Relaxed structures from a DFT study of the aqueous cleavage of the In-O bond of In(OH)2(H2O)-OSi(OH)3 (a cluster model of a silicate of In) by HF; 3 further explicit waters

They can include metastable forms and fragments. Learned potentials proposed many of the starting structures.

The products' complex (1 F, 14 H, 1 In, 10 O and 1 Si atoms, singlet), relaxed in B3LYP-D4 in a continuum of water:
27
pbc="F F F"
O 2.654 1.223 -1.6
Si 1.796 2.591 -1.388
O 0.293 2.551 -1.984
O 2.694 3.744 -2.124
O 1.613 2.906 0.237
In -0.524 -0.624 0.323
O -0.128 -1.816 1.995
O -1.24 -2.451 -0.867
O -0.131 1.268 1.536
F 1.444 -0.747 -0.455
O -0.89 -4.193 1.117
O -1.243 0.659 -1.16
O -2.672 -0.602 1.226
H 2.246 0.413 -1.181
H -0.33 1.802 -1.67
H 2.368 4.657 -2.128
H -1.704 -4.465 1.568
H -0.684 -2.648 -1.638
H 0.24 1.062 2.409
H 0.509 1.896 1.108
H -1.166 -3.241 -0.257
H 0.822 -1.804 2.186
H -1.542 0.14 -1.922
H -0.586 -3.357 1.586
H 2.418 2.965 0.776
H -3.379 -0.535 0.562
H -2.878 -1.396 1.746

The reactants' complex (1 F, 14 H, 1 In, 10 O and 1 Si atoms, singlet), relaxed in B3LYP-D4 in a continuum of water:
27
pbc="F F F"
O -2.262 -0.584 -1.697
Si -1.403 0.842 -1.552
O -0.347 1.013 -2.785
O -2.438 2.109 -1.771
O -0.739 0.798 -0.101
In 0.063 -0.661 1.142
O -1.652 -2.035 0.469
O 0.784 -2.009 2.528
O 1.316 -1.513 -0.522
F 2.016 0.187 -2.216
O -1.401 0.178 2.723
O 2.74 1.896 -0.409
O 1.641 0.831 1.725
H -2.65 -0.826 -2.551
H 0.587 0.692 -2.614
H -3.229 2.134 -1.213
H -1.986 -1.678 -0.396
H 2.327 2.747 -0.617
H 1.646 -0.842 -1.217
H 2.094 -1.995 -0.202
H 0.072 -2.608 2.797
H -1.69 1.086 2.534
H 2.082 1.258 0.922
H -1.039 0.2 3.625
H -1.361 -2.944 0.293
H 2.354 0.444 2.257
H 2.476 1.282 -1.153
